| Compound | Space group | Method | Remark | Result |
|---|---|---|---|---|
| K3Dy3US8 | R-3m | r2SCAN+rVV10 | - | spacing between the uppermost valence band and the next one of like spin 0.05 eV |
| CuInZrSe3 | P2_1/m | DFT-r2SCAN | - | closest Cu–Se contact distance 2.43 Å; closest Zr–Se contact distance 2.63 Å; closest In–Se contact distance 3.23 Å |
| Ca3CuSi3 | C2/m | DFT-r2SCAN | - | ε_2^inter(0.5 eV) 13; ε_2^inter(0.75 eV) 8.6; ε_2^inter(1 eV) 11; ε_2^inter(1.25 eV) 10; ε_2^inter(1.5 eV) 8.9; ε_2^inter(2 eV) 13 |
| VFeZn | I4mm | DFT-r2SCAN | - | volume per atom 13 Å³/atom |
| Tl2SmHoS4 | P2/m | DFT-HSE06 | 4f levels left out | calculated direct band gap 2.29 eV; calculated fundamental gap including spin–orbit effects 1.93 eV; calculated lowest direct bandgap including spin-orbit interaction 2.27 eV |
| Hf4C2Se | R-3m | DFT-r2SCAN | - | modulus of hydrostatic compression 160 GPa |
| BaScSb | I4/mmm | r2SCAN+rVV10 | - | magnitude of the Sc spin magnetic moment with spin-orbit coupling 0.49 μB; net spin moment with SOC 0.88 μB per formula unit |
| C16H6O10Ti2 | I4_122 | DFT-HSE06 | - | calculated band gap E_g 3.4 eV |
| BaAgGa3 | I4mm | DFT-r2SCAN | - | elastic modulus c11 90.6 GPa; elastic modulus c12 24.9 GPa; elastic modulus c13 43.9 GPa; elastic modulus c33 82.8 GPa; elastic modulus c44 36.1 GPa; elastic modulus c66 25.5 GPa |
| Co4RhPt3 | C2/m | DFT-r2SCAN | - | nearest-neighbour Co–Co distance 2.40 Å; closest Co–Pt contact distance 2.58 Å; closest Rh–Pt contact distance 2.67 Å |
| BaSrH2F6 | C2/c | DFT-r2SCAN | - | average QTAIM atomic volume of Ba 23.8 Å^3; average QTAIM atomic volume of Sr 16.2 Å^3; average QTAIM atomic volume of H 0.8 Å^3; average QTAIM atomic volume of F 14.6 Å^3 |
| La4Ni3Ir | Pmm2 | DFT-r2SCAN | - | shear modulus of elasticity 15.2 GPa; Young's modulus 42.2 GPa; transverse contraction ratio 0.39; mass per unit volume 8.30 g/cm3; modulus of hydrostatic compression 61.6 GPa; universal elastic anisotropy (A_U) 1.8 |
| Zr3Ir2PtZn3 | P-62m | DFT-r2SCAN | - | DOS at the Fermi level 0.68 per eV per atom |
| MgV2I6 | C2/m | r2SCAN+U+rVV10 | - | hole effective mass along the b axis 2.8 m₀; hole effective mass along c 3.8 m₀ |
| HfAsS | Immm | DFT-r2SCAN | - | volume per atom 19 Å³/atom |
| GdYO2 | R-3m | DFT-r2SCAN | - | highest spin moment in any atom-centred sphere 6.91 μB |
| BeCN2 | I-42d | GW (G0W0 from r2SCAN) | - | calculated band gap E_g 7.3 eV |
| WO(PO4) | Fddd | r2SCAN+U shifted to the HSE06 gap | - | refractive index along the a axis at 589 nm 2.04; b-axis refractive index at 589 nm 2.14; refractive index n_c at 589 nm 2.07 |
| Ni8GeSi7 | P-1 | DFT-r2SCAN | - | average net Bader charge per Ni atom -0.47 e; average net Bader charge per Ge atom 0.20 e; average net Bader charge per Si atom 0.50 e |
| BaSrCa2Se4 | P2/m | r2SCAN+rVV10 | - | volume per atom 29 Å³/atom |
| Sc3Fe | Pnma | DFT-r2SCAN | - | Sc 3d partial density of states at the Fermi level per eV per Sc atom 0.44; Fe 3d partial density of states at the Fermi level per eV per Fe atom 0.50 |
| YNi3B | Imma | DFT-r2SCAN | - | ħω_p 2.47 eV; RMS Fermi velocity 2.49 ×10⁵ m/s; ρλ 22.4 ×10⁻¹⁶ Ω m²; lowest plasma frequency ω_p 2.02 eV; max. plasma freq. 2.98 eV; ρ_0λ along the best axis 16.3 ×10⁻¹⁶ Ω m² |
| Ni3ZnSi2 | P1 | DFT-r2SCAN | - | volume per atom 11 Å³/atom |
| C8H10Cu2I3NO2 | P-1 | r2SCAN+rVV10 shifted to the HSE06 gap | - | refractive index for 589 nm light polarised at an angle of 44° to the b-axis 1.72; refractive index at 589 nm for light polarized at 12° to a 2.08; refractive index for 589 nm light polarised at an angle of 50° to the b-axis 2.10 |
| BaAuBi2 | Cmcm | r2SCAN+rVV10 | - | volume per atom 32 Å³/atom |
| ScMgAuIn | F-43m | DFT-r2SCAN | - | ε_2^inter(3 eV) 17; ε_2^inter(5 eV) 6.0 |
| C14H16N6NiO4S2 | P-1 | r2SCAN+rVV10 | - | N 2p orbital occupancy per atom 3.7; N 2p-band center vs. VBM (occupied states) -4.69 eV; H 1s orbital occupancy per atom 0.5; H 1s-band center vs. VBM (occupied states) -6.99 eV; S 3p orbital occupancy per atom 4.3; S 3p-band center vs. VBM (occupied states) -2.02 eV |
| KLiSnSe2 | C2/m | r2SCAN+rVV10 | - | enthalpy of formation -1.0 eV/atom |
| Na2TmWO4(PO4) | Ibca | DFT-r2SCAN | - | V_zz(Na) -1.63 ×10²¹ V/m²; EFG asymmetry (Na) 0.44; magnitude of C_Q(Na) 4.09 MHz; highest Na NQR frequency 2.11 MHz; V_zz(W) -10.1 ×10²¹ V/m²; EFG asymmetry (W) 0.97 |
| tetragonal BaC2 | I4/mmm | r2SCAN shifted to the HSE06 gap | - | ordinary index n_o at 589 nm (E ⊥ c) 1.81; refractive index n_c at 589 nm 2.05 |
| Sr3In4 | Immm | DFT-r2SCAN | - | elastic modulus c44 30.7 GPa; elastic modulus c55 17.3 GPa; elastic modulus c66 29.4 GPa |
| Ca2Cu(PO4)2 | P-1 | DFT-r2SCAN | - | elastic modulus c45 -5.9 GPa; elastic modulus c46 -3.4 GPa; elastic modulus c56 -8.6 GPa |